DFT results

Calculations on MgGa2GeN4 in I-4 (+1.5% biaxial strain in the (110) plane) with PBE0@PBE yield a calculated band gap of 3.61 eV.